compound, space group, system, method, separation of atomic planes 1 and 2 from the top after relaxation [Å], separation of atomic planes 2 and 3 from the top after relaxation [Å], separation of atomic planes 3 and 4 from the top after relaxation [Å]
Al3Ti (titanium trialuminide), I4/mmm, "free-standing 2.88 nm thick (101) film, D022, 33 layers thick, both faces Al-terminated, termination plane 0.87 Å over the next Al layer", r²SCAN, 0.716, 0.840, 0.953
TaC, Fm-3m, "free-standing 1.93 nm thick (111) film, 15 atomic layers, both faces Ta-terminated", r²SCAN, 1.138, 1.305, 1.320
Nb (columbium), Im-3m, "free-standing 1.17 nm thick (110) film, 5 atomic layers thick, top surface covered by an ordered hydrogen overlayer at 6.4 atoms nm⁻²", r²SCAN, 2.299, 2.328, 2.346
Nb3Al (triniobium aluminide), Pm-3n, "free-standing 0.49 nm thick (111) film, 7-layer slab, Al-terminated on both sides", r²SCAN, 0.722, 1.190, 0.151